Calculated properties

DFT (PBEsol) gives tetragonal SrAgAl3Ga3 (P4mm, No. 99) (-0.5% biaxial strain in the (100) plane) a volume of 19.9 A^3/atom.
DFT-LDA gives TaW2S4Se2 (Cm) a DOS near EF (about ±0.2 eV) of 0.352 states/eV per atom.
MS0 gives AgSn2Sb (Imma) (remark: doubtful) a DOS near EF (about ±0.4 eV) of 0.471 states/eV per atom.
DFT (PBEsol) gives a two-dimensional structure of Ge2SeTe (-1.5% biaxial strain in its plane) an average distance from each atom to its closest neighbor of 2.599 angstrom, a vertical height h between the lowest and highest atoms of 2.889 angstrom, a minimum distance from Se to its nearest neighbors of 2.494 angstrom and a distance from selenium to the furthest atom in its first coordination sphere of 2.680 angstrom.